* orthorhombic Pca2_1 ZrO$_{2}$ with La and Ti on 6.25% and 3.12% of the cation sites and compensating V_O on 1.56% of the O sites, cell and ions relaxed to zero stress, single Zr$_{29}$La$_{2}$TiO$_{63}$ SQS cell, single-domain state, 1 along the long axis, 3 along P measured from the fluorite phase: DFT-LDA (remark: not checked against measurements) C11 356 GPa, C22 366 GPa, C33 350 GPa, C23 126 GPa, C13 122 GPa, C12 149 GPa
* amorphous Ga-Zn oxide (Ga:Zn = 1:1), O atom (neighbours Ga at 1.86 Å (which has 4 O), Ga at 1.91 Å (3 O), Ga at 1.92 Å (4 O); 3.04 Å from the defect) at an O vacancy (charge +1; the missing O was bonded to 1 Ga and 3 Zn; nearest metals Ga at 1.8 Å, Zn at 2.1 Å, Zn at 2.7 Å, Ga at 2.8 Å and Zn at 3.1 Å): LAK on r2SCAN geometries (remark: a learned potential made the glass; this form is never the stable one in HSE06) s contribution to the local spin moment in the PAW sphere 0.007 electrons, p contribution to the atom's net spin in its projector augmented-wave (PAW) sphere 0.040 electrons
* gas-phase silylation RuCp2 + SiH4 → Ru(SiH3)Cp + CpH: PW6B95-D3(BJ)//ωB97X-D3(BJ) (remark: not checked against measurements) ΔH$_{TS}$ (298 K, singlet, step 2 of 2, vs. separated reactants) 161.1 kJ mol⁻¹
* CN on the (111) surface of molybdenum: rev-vdW-DF2 smallest bond length between C of the adsorbate and Mo of the surface 2.16 Å, smallest bond length between N of the adsorbate and Mo of the surface 2.20 Å, adsorbate C–N bond length 1.37 Å
* amorphous HfO2 with 6.7 OH per nm², carrying the product of Ru(tmm)(CO)3 → Ru(tmm)(CO)2* + CO, H2 adsorbed, in-plane cell area 1.19 nm²: optB88-vdW//r2SCAN+rVV10 (remark: not checked against measurements; one patch of a glass that a learned potential made) molecular E$_{ads}$, negative for exothermic adsorption -0.16 eV
* C interstitial at the coincidence-site-lattice interface between tetragonal MoSi$_{2}$(110) and Ti-terminated TiN(111), 1 solute per 0.71 nm², 4:9 surface unit cell match, twist angle 0.1°, TiN strain 0.9% and 0.6%: DFT (PBEsol) (remark: the same calculation in r2SCAN missed its lab check; an idealized interface, with no sites tried inside the TiN; the conductor would break within itself first) free-surface minus interface segregation energy per solute atom (Rice-Wang, negative = embrittling), with the solute on the MoSi$_{2}$ fracture surface -0.34 eV
* unimolecular decomposition HfHCl$_{2}$⁻ → H⁻ + HfCl$_{2}$ in vacuum: ωB97M-V//ωB97X-D3(BJ) (remark: not checked against measurements) ΔE$_{diss}$(0 K) 3.20 eV
* monoclinic (P21/c) ZrO2 with Y on 3.12% of the cation sites and Ta on 3.12% of the cation sites, stress-free, one quasi-random Zr30YTaO64 cell: hybrid DFT (HSE06) (remark: not checked against measurements) smallest pseudocubic lattice constant 5.154 Å, length of the middle pseudocubic axis 5.199 Å, longest edge of the pseudocubic cell 5.328 Å
* amorphous In-Ga-Zn oxide (In:Ga:Zn = 4:2:3), O atom (bonded to 1 In and 3 Zn; 3.74 Å from the defect) at an O vacancy holding one H (charge -1; as H on metal; the missing O was bonded to 1 In, 1 Ga and 2 Zn; nearest metals Zn at 1.6 Å, In at 2.0 Å, In at 2.2 Å, Zn at 2.3 Å and Ga at 3.0 Å): DFT (r2SCAN) (remark: such values missed their lab check; a learned potential made the glass; it may ionize in a larger cell; metals trap two of the electrons, and in HSE06 such forms are almost never as stable as charge +1) nuclear quadrupole coupling constant C_Q of ¹⁷O -3.32 MHz, EFG asymmetry parameter η 0.57
* single Ru adatom on Co(0001) with 0.25 ML Ag substituted into the top layer: r2SCAN+rVV10 (remark: this method missed its lab check on metal adatoms; the added element's arrangement is assumed) adsorption energy relative to the free atom (negative = bound) -5.364 eV
* gaseous SO, name: sulfur monoxide: PBE0-D3(BJ)//ωB97X-D3(BJ) (remark: this method's mean absolute error is over its lab check's limit) adiabatic electron affinity (AEA) 1.06 eV
* gaseous Si(OH)(OtBu)2⁻, singlet, anion of: bis(tert-butoxo)(hydroxo)silicon: ωB97X-D3(BJ) shortest centre–ligand Si–O bond distance 1.720 Å, largest Si–O separation between centre and ligand 1.767 Å, smallest angle subtended at silicon by two bonded oxygen atoms 94 °, widest O–Si–O angle 100 °
* amorphous 3:1:1 indium-gallium-zinc oxide, O atom (neighbours Ga at 1.95 Å (which has 4 O), In at 2.15 Å (5 O), In at 2.18 Å (5 O), In at 2.25 Å (6 O)), quenched structure 4, no defects, broadening of 1 eV, energy axis shifted so the ZnO peak matches experiment: r2SCAN with a full core hole (remark: such values missed their lab check; a learned potential made the glass) photon energy at which the O K-edge absorption cross section first reaches 0.25 Mb 532.18 eV, centroid energy of the O K-edge absorption spectrum between 528 and 548 eV 538.56 eV, location of the 1st of 3 maxima in the O K-edge absorption cross-section 533.6 eV, O K-edge XAS peak position (peak 2 of 3) 536.7 eV, energy position of peak 3 of 3 in the O K-edge absorption spectrum 538.3 eV
* pristine Cu(111), reaction Hf(NMe2)4 → Hf(NMe2)3* + NMe2* (Hf(NMe2)4 = tetrakis(dimethylamido)hafnium) at a full inhibitor layer of ethanol (bound by EtOH → C2H5O* + ½ H2; 4.7 per nm²), less one molecule per cell,, in-plane cell area 1.48 nm²: r2SCAN+rVV10 (remark: an unconfirmed saddle; the inhibitors move aside, over an unknown barrier) q$_{Bader}$ of the reacting Hf atom at the transition state 2.45 e, q$_{Bader}$ of the reacting N atom at the transition state -1.13 e
* amorphous In-Ga-Zn oxide (In:Ga:Zn = 4:1:1), In atom (bonded to 6 O at 2.05 to 2.39 Å), defect-free, quenched sample 4: LAK on r2SCAN geometries (remark: such values missed their lab check, which had only other elements; a learned potential made the glass) ¹¹⁵In NMR quadrupolar coupling parameter C_Q -226 MHz
* Sn-substituted Pca2₁ Hf$_{0.5}$Zr$_{0.5}$O$_{2}$, 6.25% of cation sites, (001) thin film under +2% biaxial strain, one quasirandom Hf$_{15}$Zr$_{15}$Sn$_{2}$O$_{64}$ supercell: DFT (PBEsol) (remark: not checked against measurements) mean static relative permittivity at constant strain 26.6, out-of-plane static dielectric constant at fixed strain 27.6, one third of the trace of the optical dielectric tensor 5.30, κ along the long axis a (static, fixed strain) 21.6, strain-clamped static dielectric constant ε$_{bb}$ 30.5, static dielectric tensor component ε$_{33}$ at fixed strain, with 3 along the polar axis c 27.6
* hydroxylated β-Ga$_{2}$O$_{3}$(010) (5.8 terminal and 5.8 bridging OH/nm²) after adsorption of 1.5 HCl/nm², removal of one surface atom as H2O(g), 1.37 nm² slab cell: RPBE//r2SCAN+rVV10 (remark: not checked against measurements; an upper bound) minimum removal energy over the sites sampled, any ligands coming from the surface 0.29 eV
* Si(100)-(2×1), with one OH and one H on each dimer, and every OH on the same side of the row, after replacing 2.5 OH per nm² by Cl, 1.18 nm² cell: rev-vdW-DF2//r2SCAN+rVV10 (remark: r2SCAN+rVV10 missed its lab check on level shifts) vacuum-level shift ΔE$_{vac}$ from the unmodified surface, with the slab-interior potential as reference 0.73 eV
* bare Rh(111) surface, F atom (bonded to C; F-C 1.35 Å; one of 4 alike) of intact adsorbed hexafluorobutadiene, coverage = 1.01/nm2: r2SCAN on r2SCAN+rVV10 geometries F Bader charge (ground state) -0.65 e, Q$_{Bader}$ of F (final state, incl. core-hole charge) 0.03 e, number of electrons gained by the adsorbate on core-hole formation from Bader analysis, which overestimates the charge transfer 0.73, range (max − min) of F 1s shifts over like atoms in the initial-state approximation 0.28 eV
* cleavage of the Si-N bond in Si(NHSiH$_{3}$)(NH$_{2}$)$_{2}$-NH$_{2}$ (a Si3N4 model cluster) by aqueous F⁻, 1 M etchant, 3 more waters treated explicitly, associative channel: r2SCAN-D4/SMD//B3LYP-D4 (remark: this method missed its lab check) complexation free energy at 25 °C (reactant complex minus separated reactants) 18.8 kJ mol⁻¹, first transition-state free energy referenced to the reactants at infinite separation (silicon–fluorine bond formation, 25 °C) 63.0 kJ mol⁻¹, Gibbs free energy of the first intermediate (adduct) relative to the separated reactants at 25 °C 34.4 kJ mol⁻¹, G$_{rel}$ of the 2nd TS (H transfer, 25 °C, reference: reactants at infinite separation) 32.6 kJ mol⁻¹, second-intermediate free energy referenced to the free reactants (adduct, 25 °C) 24.7 kJ mol⁻¹, Gibbs free energy of TS3 (Si-N bond cleavage) relative to the separated reactants at 25 °C 48.2 kJ mol⁻¹
* unimolecular decomposition of Ti(O)H$_{2}$(g) to Ti(O)H(g) and H(g): r2SCAN-D4//ωB97X-D3(BJ) (remark: not checked against measurements) bond strength (BDE, 0 K) 2.74 eV
* isolated neutral Si–Ir atom pair, lowest-lying state found, measured from the free-atom dissociation limit: scalar-relativistic MP2 (remark: not checked against measurements; lacks spin-orbit coupling, which matters here) interatomic potential at 1.5 Å 5.532 eV, interatomic potential at 1.6 Å 0.703 eV, interatomic potential at 1.8 Å -3.936 eV, interatomic potential at 2 Å -5.562 eV
* wurtzite GaN (P63mc), interstitial O, charge -2: hybrid DFT (HSE06) distance from O to each of its 4th through 6th closest Ga neighbors 2.51 Å, k$_{stretch}$(O–Ga) for the 4th–6th nearest Ga -1.9 eV/Å²
* CoSi$_{2}$(111) (bare, Si-Co-Si termination), Ge atom (in Cl3Ge; bonded to 3 Cl, and to Co of the surface) of reacted GeCl4 (split into Cl3Ge (on Co and Si) and Cl (on Co and Si)), coverage = 0.91/nm2: PBEsol ΔSCF on r2SCAN+rVV10 geometries (remark: its lab check passed, but had no case like this; a 3p hole stands in for the 3d one; other products may be lower) germanium 3d5/2 electron binding energy below the Fermi level after calibration against a single experimental peak 30.53 eV
* amorphous Ga-Zn oxide (Ga:Zn = 1:5), O atom (bonded to 1 Ga and 2 Zn; 3.94 Å from the defect) at interstitial H (charge +1; as a hydroxyl; nearest metals Zn at 2.4 Å, Zn at 2.6 Å, Zn at 2.6 Å, Zn at 2.6 Å and Zn at 2.7 Å): HSE06 on r2SCAN geometries (remark: such values missed their lab check; a learned potential made the glass) nuclear quadrupole coupling constant C_Q of ¹⁷O 4.41 MHz
* Ru(0001) surface with a 1/4 ML p(2×2) oxygen adlayer in hcp hollow sites, I atom (in HISi; bonded to Si, and to Ru of the surface) of reacted SiH2I2 (split into HISi (on O and Ru), H (on Ru) and I (on Ru)), coverage = 0.99/nm2: PBEsol ΔSCF on r2SCAN+rVV10 geometries (remark: not checked against measurements; other products may be lower) I 3d5/2 binding energy shift relative to I bonded to Si in gas-phase SiH$_{2}$I$_{2}$ (work function of the adsorbate-free surface added) -1.90 eV
* gaseous Ta(NMe2)3, name: tris(dimethylamido)tantalum: r2SCAN-D4//ωB97X-D3(BJ) (remark: not checked against measurements) vertical ionisation energy (VIE) 4.80 eV, ionization energy (adiabatic) 4.74 eV
* sphalerite-structure GaN:Sc (41.7 at.% of cations), fully relaxed Ga$_{28}$Sc$_{20}$N$_{48}$ supercell, one special quasi-random structure: DFT (PBEsol) (remark: not checked against measurements) ΔE relative to wurtzite 68.3 meV per formula unit
* gaseous CH2NHMe, name: methylaminomethyl radical: PBE0-D3(BJ)//ωB97X-D3(BJ) ionization energy (adiabatic) 5.94 eV
* reaction 3 Ir(acac)3(g) + 10 SiH2I2(g) → Ir3Si5(s) + 5 SiI4(g) + 9/2 CH3CHCH2(g) + 9 CH2CO(g) + 9/2 C2H4(g) + 9/2 CO2(g) + 10 H2(g), acac: acetylacetonate: RPBE//rev-vdW-DF2 (remark: this method missed its lab check, putting depositions too far uphill) ΔE$_{elec}$ of reaction 4.40 eV, Δ$_{r}$G at 200 °C, p$_{i}$ = 1 bar for every gas -14.95 eV, Δ$_{r}$G at 300 °C, p$_{i}$ = 1 bar for every gas -18.54 eV, Δ$_{r}$G at 400 °C, p$_{i}$ = 1 bar for every gas -22.11 eV
* wurtzite Al0.67Sc0.33N with Ti on 8.33% of the cation sites and C on 8.33% of the anion sites, stress-free, one quasi-random Al28Sc16Ti4C4N44 cell, single domain: DFT (r2SCAN) (remark: not checked against measurements) piezoelectric tensor component e$_{33}$ 2.79 C/m², piezoelectric tensor component e$_{31}$ -0.71 C/m², piezoelectric tensor component e$_{15}$ -0.17 C/m², e31,f piezoelectric coefficient of a substrate-clamped film -2.68 C/m²
* Zn$_{0.67}$Mg$_{0.33}$O (wurtzite), Be content 16.7% of cation sites, fully relaxed Zn$_{24}$Mg$_{16}$Be$_{8}$O$_{48}$ supercell, one special quasi-random structure: DFT-LDA (remark: not checked against measurements) thickness coupling coefficient kt² 11.3 %